Computed values

With r2SCAN+rVV10, we obtain for rhombohedral Na₂PbGeCl₆ (R3, #146) a formation energy from the elements of -1.54 eV/atom.